Simulation summary

## GaB5Sb5As in Cm, #8
PBE results
cell volume per atom: 19.1 A^3/atom